formula	symmetry	case	functional	remark	calculated band gap [eV]	measured
MoV$_{2}$Ti	Fm$\bar{3}$m	(110) facet, 6.5 Å thick film	HSEsol	-	0.00	-
AuZr$_{3}$	P4/mmm	(110) facet, 4.5 Å thick film	PBEsol	-	0.00	bulk AuZr3 (Pm-3n): band gap = 0 eV (a metal, no gap)
Al$_{6}$Cu$_{2}$Ir$_{5}$Co	Pm	-	PBEsol	-	0.00	-
melilite-type Y$_{2}$Be$_{2}$SiO$_{7}$	-	(100) facet, 7.3 Å thick film	HSE06	-	5.47	-
Nb$_{2}$O$_{2}$F$_{3}$	C2/c	(001) facet, 10.7 Å thick film	HSE06	-	1.02	-
ordered SnTe$_{0.25}$S$_{1.75}$	P3m1	freestanding sheet, layer number N = 1	r²SCAN	-	1.17	-
SnHfLi$_{4}$Na$_{4}$O$_{8}$	P$\bar{1}$	-	mBEEF	-	3.27	-
Ga$_{6}$PtNi$_{3}$La	Amm2	-	HSE06	-	0.00	-
NiPdLaSb$_{2}$	P4/nmm	-	HSE06	-	0.00	-
Nb$_{3}$Si$_{2}$	P4/mbm	-	HSE06	-	0.00	-
Ge$_{2}$Si	Cmc2$_{1}$	(110) facet, H-passivated thin film, t = 11.8 Å	TASK	-	1.62	-
RhSn2	-	(101) film, about 11 Å thick, with Ga for the outermost Sn	HSEsol	-	0.00	-
Sc$_{4}$CSn$_{2}$	I4/mmm	(001) facet, 14.8 Å thick film	r²SCAN	doubtful: the gap is so narrow that the bands may be crossed or inverted	0.11	-
Bi$_{2}$TeSe$_{3}$Cl$_{8}$	P1	-	vdW-DF-cx	-	1.22	-
CsAsF$_{4}$	C2	(100) facet, 19.0 Å thick film	HSEsol+SOC	-	6.17	-
rock-salt GaAs	Fm-3m	-	HSE06	-	0.00	GaAs (phase not stated): band gap = 1.43 eV (low-temperature grown)
SnGa$_{2}$ZnSr	Imm2	(100) facet, 8.9 Å thick film	HISS	-	0.00	-
In$_{2}$ScYN$_{4}$	P2$_{1}$/m	(010) facet, 5.0 Å thick film	HISS	-	1.91	-
Ga$_{4}$In$_{2}$Te$_{3}$Se$_{3}$	Cm	freestanding sheet, 2L	HSE06+D3(BJ)	-	1.89	-
Ni$_{3}$Sr$_{2}$	-	thin film exposing the (100) face, ca. 8 Å thick, outermost strontium exchanged for barium	HSE06	-	0.00	-
TiCu$_{2}$SeTe$_{2}$	Cmc2$_{1}$	-	PBEsol+DMFT	-	0.00	-
Co$_{2}$Ge$_{3}$	-	thin film exposing the (010) face, ca. 10 Å thick, outermost germanium exchanged for silicon	PBEsol	-	0.00	-
SnIn$_{2}$Rh$_{2}$	P4/mbm	-	r²SCAN	-	0.00	-
Hg2Zn3Se3Te2	R3m	-	HSE12	-	0.39	-